{"compound": "hydroxylated α-cristobalite SiO2(101) (single silanols, 4.9 OH/nm²)", "system": "band of the Si-O stretch of O bonded to Hf and Si (mixed with the Si-O stretch of OH bonded to Si; one mode per cell) at the reacting site after the step O-Hf(OMe)3* → O-HfH(OMe)2* + H2C=O (earlier: Hf(OMe)4 monomer binds at O-H and loses OMe as MeOH), 1.6 nm² cell", "method": "PBEsol", "remark": "another conformer than in r2SCAN+rVV10; the product may have lower forms", "average bond length for the stretching mode [Å]": 1.621}